Sm3GaS6 in Pnnm by r²SCAN → atomic volume 21.4 Å³/atom
MoVAlO7 in Pnma, #62 by r²SCAN+U → G-modulus 41 GPa, Young's modulus (Y) 106 GPa
Mo3In17MnO36 in P1, #1 by HSE → calculated band-gap energy 2.97 eV
Li2CsPSe4 in I-42m, #121 by DD-r²SCANH with spin-orbit coupling → calculated band-gap energy 3.24 eV
Zn3Hf3C in Fd-3m, #227 by r²SCAN (remark: with most of the surface rearranged) → Wulff shape elongation 1, Wulff shape flatness 1, area-weighted mean surface energy from the Wulff construction 2.074 J/m^2, formation energy E_f of 5 nm NPs -0.291 eV/atom, equilibrium morphology sphericity 0.96
Bi17In6SbO36 in P1 by r²SCANh → calculated band-gap energy 3.28 eV
SnLi3B5O10 in P-1, #2 by r²SCAN → ΔEf -2.41 eV/atom
CaAl2Si2-type Mg2BaAs2, (10-12) surface plane by r²SCAN → surface formation energy 0.68 J/m^2
LiGe3AsTe5 in R3m, (10-17) surface by r²SCAN+rVV10 (remark: perhaps lowered by a distortion) → surface formation energy 0.39 J/m^2
Rb2(N3)Br in P4/mbm by an optimally tuned hybrid (PBE-based) → tuned short-range exact-exchange mixing parameter 40.9 %, mean-square spread of the Wannier orbital chosen for optimal tuning 2.52 Å²
BiBr2F in Immm by r²SCAN+D4 → atomic volume 30.1 Å³/atom
TaMg2N3 in Cmc21, #36 by HSE → Nv*K* (electrons, HSE06) 1.4, HSE06 conduction-band effective mass in the light-mass direction 0.45 m₀, HSE06 electron effective mass along the heaviest direction 2.71 m₀, HSE06 minimum direct CB1–CB2 splitting near the CBM 0.74 eV, assured electron Fermi-surface complexity factor Nv*K* at the HSE06 level 1.4, assured electron density-of-states effective mass (HSE06) 1.18 m₀
Ge32Se31S in Pm-3m by r²SCAN → ΔEf -0.14 eV/atom
Ta2Ca2O7 in Fd-3m, #227, face: (1 1 0) by a search for surface states (r²SCAN) (remark: a learned potential puts a cut that couldn't be used 0.35 J/m² lower) → calculated surface band gap 0.03 eV
AuAg in R-3m, #166 by r²SCAN+rVV10 → Wulff shape elongation 1.05, Wulff shape flatness 1, area-weighted mean surface energy from the Wulff construction 1.27 J/m^2, formation energy E_f of 5 nm NPs 0.115 eV/atom, equilibrium morphology sphericity 0.94
Rb2TeO3 in C2/m, #12 by r²SCAN → density 4.09 g/cm3, energy above the convex hull of competing phases 11 meV/atom, cohesive energy 3.65 eV/atom